Computed values

## NbSi₅C₆ (P3m1)
PET-OMAD-S (machine-learned potential) results
lowest optical-branch frequency at the BZ center (negative for an imaginary mode): 45.04 cm⁻¹